Calculated properties

Calculations on a neutral native gold interstitial (Au_i) in Au5Cd8 in I-43m (Cd-rich environment, 26 atoms per supercell) with PET-OMat-S (machine-learned potential) yield a formation enthalpy of 0.29 eV.
With DFT (PBEsol), we obtain for HfZr3Pt4Ge4 in P-43m a harmonic mean of the directional hole effective masses of 0.386 m0, a modulus of rigidity (Hill average) of 65.44 GPa, a polycrystalline Young's modulus (Hill) of 172.8 GPa, a maximum phonon frequency at Γ (simulation cell) of 242.1 1/cm, an energy of mixing ΔE_mix (reference states: ZrPtGe and HfPtGe, both in space group F-43m) of -0.276 meV per atom and a VRH Poisson's ratio of 0.321.
Calculations on the (001) surface of B33 ZrNi in Cmcm (t_film = 12.2 Å) with DFT (PBE) yield a mean nearest-neighbour distance of 2.603 angstrom, a distance between the top and bottom atomic planes of the slab of 10.03 angstrom and a separation of the closest pair of atoms of 2.565 angstrom.
Calculations on a (110) surface slab of ordered Mg0.5Zn0.5O (around 8 Å thick, {100} surface in the parent cubic setting) with HSE06@PBE yield an ionization energy of 5.88 eV.
Calculations on CuAu-ordered Ga2AsP in P-4m2 with GFN1-xTB (tight binding) yield a K_0 of 63 GPa.
With DFT (PBEsol), we obtain for a (001) film of In (about 7 Å thick, with Al for the outermost In) a work function of 3.81 eV.
With EAM (force field), we obtain for the (11-20) surface of Ti in P6/mmm (6.9 Å film) a surface energy per unit area of 1.17 J/m^2. Experiment gives Ti (phase not stated) a mean surface energy of 1.7 J/m² (high temperature, printed temperature unit doubtful).
With r2SCAN+D3(BJ), we obtain for an isolated sheet of BiSb5Te9 in Cm (thickness 1 layer) an ionization energy of 5.13 eV.
Calculations on substitutional aluminum on the silicon site (AlSi) (next to 1 Co, 6 Ni and 6 Si) in CoNi3Si4 in R3 (25% Al substitution) with DFT (PBEsol) (remark: doubtful: the average over energy may be far from the value at the Fermi level itself, and can even change the other way) yield a density of states within about 0.4 eV of the Fermi energy of 0.339 states/eV per atom.
With r2SCAN meta-GGA, we obtain for the (001) surface of TaNO in C2/m (t_film = 6.4 Å) an ionization energy of 6.24 eV.
Calculations on Hg substituting for Ga (next to 4 S) in AgGaSeS in P-4 (1 in 8) with DFT-LDA (remark: doubtful: it includes the strain energy of another functional's geometry) yield a substitution energy of 2.01 eV.
With DFT (PBE), we obtain for the (110) surface of zinc-blende GaSb (t_film = 8.8 Å) a mean nearest-neighbour distance of 2.680 angstrom, a distance between the top and bottom atomic planes of the slab of 7.184 angstrom and a separation of the closest pair of atoms of 2.667 angstrom.
Calculations on In2Ga2AlP5 in Cm with PET-OMat-S (machine-learned potential) (remark: without LO-TO splitting) yield a highest optical phonon frequency at Γ of 408 1/cm.
Calculations on the (010) surface of TiO2 in Pnma (t_film = 3.8 Å) with DFT (PBE) yield an EA of 4.23 eV. When TiO2 (phase not stated) is measured, the electron affinity is 3.9 eV.
Calculations on Ca2Ti2MnO8 in C2/m with r2SCAN meta-GGA yield a highest spin moment of any atom of 2.503 μB.
With DFT (PBEsol), we obtain for the (010) surface of HfPt2Se5Te in Cm (3.8 Å film) a calculated E_g^dir of 0.528 eV.